Computed values

Within DD-PBE0 on HSE06 geometries, the (C_{O} + Mg_{Hf}) complex in monoclinic hafnium oxide (#14) (charge -1, spin 1/2, on the O site with 3 Hf at a mean 2.08 Å, about C1 symmetry, nucleus: Hf with 6 O at 1.98 to 2.32 Å and 1 C at 2.47 Å, 2.47 Å from the atom with the most spin) (remark: this charge is never the stable one; the isotropic part lacks core polarization) is found to have an isotropic hyperfine coupling constant of ¹⁷⁷Hf of 56.7 MHz and a ¹⁷⁷Hf dipolar HFC A_dip (A∥ = A_iso + 2A_dip) of 4.69 MHz.